Calculated properties

HSE06 gives Mo2SbO8 in C2/m a theoretical direct band gap of 0.89 eV.
r2SCAN gives RbTeF6 in R-3m a theoretical direct band gap of 0.64 eV and a theoretical E_gap with SO coupling of 0.62 eV.